| compound | space group | system | method | result |
|---|---|---|---|---|
| Ga<sub>5</sub>P<sub>3</sub>Sb<sub>2</sub> | R3m | +1.6% uniaxial strain along [11-20] | r2SCAN | energy relative to the unstrained cell 1.972 meV/atom; uniaxial stress, positive in tension 1.677 GPa |
| cubic ceria | - | +4.5% shear strain between [001] and [110] | PBEsol+D4 | energy relative to the unstrained cell 5.127 meV/atom; shear stress 2.813 GPa |